Calculated properties

According to HISS, interstitial-type O defect near the boundary of non-crystalline Al₂O₃ on non-crystalline InGa₃Zn₂O₈ (0.2 Å into the amorphous InGa3Zn2O8 from interface 1, bonded to 1 O at charge +2, bonded to 2 Ga + 2 Zn at charge -2) (remark: one site in one model; shallow levels aren't counted; includes a wider rearrangement of the stack; the defect moves or rebonds away from this site; its depth differs with its charge) has a stable charge with the Fermi level at the VBM of amorphous InGa3Zn2O8 of 2 e and a stable charge with the Fermi level at the CBM of amorphous InGa3Zn2O8 of -2 e. According to hybrid DFT (HSE06), In replacing Hf near the interface of an amorphous HfO₂ layer on amorphous InGa₃Zn₂O₈ (0.6 Å into the amorphous HfO2 from interface 2, at a site bonded to 6 O) (remark: one site in one model; shallow levels aren't counted; includes a wider rearrangement of the stack) has a stable charge with the Fermi level at the VBM of amorphous InGa3Zn2O8 of 1 e and a stable charge with the Fermi level at the CBM of amorphous InGa3Zn2O8 of -1 e.